Computed values

| Crystal | Theory | Remark | Result |
|---|---|---|---|
| C2/c Lu2SiO5(11-1) on Pnma Ca2Si(001) | r2SCAN+rVV10 | - | work of separation W_sep 1.33 J/m2; shortest film–substrate distance 2.23 Å; interface dipole potential step ΔV -0.29 eV |
| Fm-3m Th(100)/Fd-3m C(100) | r2SCAN+rVV10 | this method failed a lab check: work of separation | work of separation W_sep 4.66 J/m2 |
| P63mc Ru7B3(0001)/F-43m CuCl(111)A | r2SCAN+rVV10 | this method failed a lab check: work of separation | work of separation W_sep 2.12 J/m2 |
| Sc(0001) on a PdSi(011) substrate | r2SCAN+rVV10 | this method failed its lab check | work of separation W_sep 3.88 J/m2; work of adhesion (lesser of the work of separation and twice the metal surface energy) 3.00 J/m2; contact angle θ 0 deg |
| C2/c Pd5B2(100) on Pbcn Mo2C(010) | r2SCAN+rVV10 | - | work of separation W_sep 4.27 J/m2; shortest film–substrate distance 1.57 Å; contact potential difference Φ(Pd5B2) − Φ(Mo2C) 0.33 eV |
| I4/mcm CuAl2(101)/P63/mmc MnAs(10-10) | r2SCAN+rVV10 | - | work of separation W_sep 1.52 J/m2; shortest film–substrate distance 2.32 Å; contact potential difference Φ(CuAl2) − Φ(MnAs) -0.25 eV |
| Ia-3 Y2O3(110)/Ia-3 Lu2O3(110) | r2SCAN+rVV10 | - | work of separation W_sep 3.35 J/m2; shortest film–substrate distance 2.19 Å; interface dipole potential step ΔV -0.68 eV |
| P-4m2 AlInAs2(100) [zincblende (110)] on R-3m Ba3V2O8(0001) | r2SCAN+rVV10 | - | work of separation W_sep 0.24 J/m2; shortest film–substrate distance 3.45 Å; interface dipole potential step ΔV 0.51 eV |